Compound	Space group	Method	Result
Eu2Zn(BO3)2	C2/m, No. 12	r²SCAN	shortest B–O distance 1.37 Å; shortest Zn–O distance 2.06 Å; shortest Eu–O distance 2.58 Å
CsCeCo2Br8	R-3, No. 148	r2SCAN+U+rVV10	cell volume per atom 32.9 Å3/atom
NaAu(SO4)2	P2_1/c, No. 14	r2SCAN + SOC	magnitude of the valence-band spin splitting 0.00 meV; valence-band spin-splitting strength αv 0.00 eV Å; conduction band spin-splitting energy 0.00 meV; conduction-band spin-splitting constant α 0.00 eV Å
EuGeS3	P-1, No. 2	r2SCAN+rVV10	E_form -1.25 eV/atom